DFT results

When post-perovskite magnesium metagermanate in No. 63 (+1% biaxial strain in the (001) plane) is calculated with r2SCAN meta-GGA (remark: doubtful), the hole mass (harmonic mean over directions) is 1.667 m_e.
When gamma-magnesium orthogermanate (at 2.5 GPa) is calculated with r²SCAN+D3(BJ), the hole mass (harmonic mean over directions) is 0.952 m_e.
We ran DFT-LDA on NiN4H6O4 in C2/m (at 6 GPa) (remark: doubtful) and found that its hole mass (harmonic mean over directions) is 7.000 m_e.
When ordered Ga0.25Al0.75As in No. 215 is calculated with GLLB-SC, the hole mass (harmonic mean over directions) is 0.242 m_e.
We ran r2SCAN meta-GGA on In5GaP6 in No. 156 and found that its hole mass (harmonic mean over directions) is 0.212 m_e.
When AgGa3AsPSe2 in No. 1 is calculated with GGA-PBEsol (remark: doubtful: the gap is so narrow that the bands may be inverted), the hole mass (harmonic mean over directions) is 0.087 m_e.
We ran GGA-PBEsol on Pb3Mg2S5 in No. 139 and found that its hole mass (harmonic mean over directions) is 0.191 m_e.
We ran GGA-PBEsol on AgGaSe2O8 in No. 12 (+1.2% uniaxial strain along [001]) (remark: doubtful) and found that its hole mass (harmonic mean over directions) is 3.279 m_e.
When ordered Zr0.25Ti0.75O2 in No. 6 (+2.4% uniaxial strain along [010]) is calculated with r2SCAN meta-GGA, the hole mass (harmonic mean over directions) is 1.505 m_e, the energy relative to the unstrained cell is 6.229 meV/atom and the uniaxial stress, positive in tension is 7.008 GPa.
We ran rVV10 on C3Cl3BrN2S3 in No. 11 and found that its hole mass (harmonic mean over directions) is 2.932 m_e, its shear modulus (Hill average) is 5.86 GPa, its Young's modulus (Hill average) is 15.37 GPa and its Poisson's ratio (Hill average) is 0.310.
We ran GGA-PBEsol on Bi2Te3O10 in C2/c (remark: doubtful) and found that its hole mass (harmonic mean over directions) is 1.496 m_e.
When SrZnSSe in R3m is calculated with r2SCAN meta-GGA, the hole mass (harmonic mean over directions) is 0.486 m_e.
When NaScAg2Cl6 in R3 (at 3 GPa) is calculated with GGA-PBEsol (remark: doubtful: two programs disagree under PBEsol), the hole mass (harmonic mean over directions) is 2.330 m_e.
We ran GGA-PBEsol on gallium tantalate in No. 12 (remark: doubtful) and found that its hole mass (harmonic mean over directions) is 2.747 m_e.
We ran GGA-PBEsol on Cs2SnClBr5 in No. 107 (remark: doubtful) and found that its hole mass (harmonic mean over directions) is 1.089 m_e.
We ran AM05 on InBN2 in No. 160 and found that its hole mass (harmonic mean over directions) is 0.355 m_e.
When ordered LaSc1.5Ga0.5N3 in No. 6 is calculated with r2SCAN meta-GGA, the hole mass (harmonic mean over directions) is 0.728 m_e.
When Na2ZnMnCl6 in No. 146 (on the lattice of Na2CdMnCl6) is calculated with GGA-PBEsol (remark: doubtful), the hole mass (harmonic mean over directions) is 1.347 m_e.
When barium fluoride in No. 194 is calculated with r2SCAN meta-GGA, the hole mass (harmonic mean over directions) is 2.391 m_e and the median energy of the optical transitions is 13.59 eV.
We ran r²SCAN+rVV10 on CsLaSn2O6 in P4/mmm (-1.5% uniaxial strain along [001], other dimensions held) and found that its hole mass (harmonic mean over directions) is 1.949 m_e.
We ran mBEEF on RbBeAs in No. 194 and found that its hole mass (harmonic mean over directions) is 0.359 m_e.
When W3Se3S2Te in No. 8 is calculated with vdW-DF3-opt1, the hole mass (harmonic mean over directions) is 0.908 m_e.
We ran DFT-LDA on C9H3Cl2NO2S in C2/c (at 3 GPa) (remark: doubtful) and found that its hole mass (harmonic mean over directions) is 4.888 m_e.
When 4H-silicon carbide (+3.6% shear strain between [1-100] and [0001]) is calculated with DFT-LDA, the hole mass (harmonic mean over directions) is 0.638 m_e. Experimentally, unstrained SiC (4H, P63mc) has a hole mass of 1 m_e (density-of-states).
When ordered CdS0.25Se0.75 in No. 25 is calculated with TASK, the hole mass (harmonic mean over directions) is 0.358 m_e.
When InAl5P2As4 in P3m1 (-1.5% biaxial strain in the (0001) plane) is calculated with GGA-PBEsol, the hole mass (harmonic mean over directions) is 0.264 m_e, the median energy of the optical transitions is 4.308 eV, the energy relative to the unstrained cell is 5.244 meV/atom and the mean in-plane stress, positive in tension is -2.475 GPa.
We ran optPBE-vdW on C2N2S3 in Pnma (at 8 GPa) and found that its hole mass (harmonic mean over directions) is 1.706 m_e.
When CF5NS2 in P-1 (-1% biaxial strain in the (100) plane) is calculated with HSE06+D3 (remark: doubtful), the hole mass (harmonic mean over directions) is 5.862 m_e.
We ran r2SCAN meta-GGA on SrPdBr6 in R-3 and found that its hole mass (harmonic mean over directions) is 3.940 m_e, its shear modulus (Hill average) is 8.85 GPa, its Young's modulus (Hill average) is 23.68 GPa, its elastic constant C11 is 36.20 GPa and its elastic constant C12 is 15.60 GPa.
We ran MS1 on arsenopyrite-type iridium pernitride and found that its hole mass (harmonic mean over directions) is 0.400 m_e.
We ran r2SCAN meta-GGA on TlNiAlF6 in No. 149 (remark: doubtful) and found that its hole mass (harmonic mean over directions) is 8.696 m_e.
When zircon-type lutetium orthovanadate in No. 141 (+1% uniaxial strain along [110]) is calculated with r2SCAN meta-GGA (remark: doubtful), the hole mass (harmonic mean over directions) is 6.539 m_e.